DFT results

We ran r2SCAN meta-GGA on Y4Ga2O9 (space group P21/c, No. 14) (evaluated at temperature T = 300 K) and found that its κph ∥ a is 3.1 W/m-K, its κ_lat (b axis) is 2.8 W/m-K and its lattice thermal conductivity along the c axis is 2.6 W/m-K.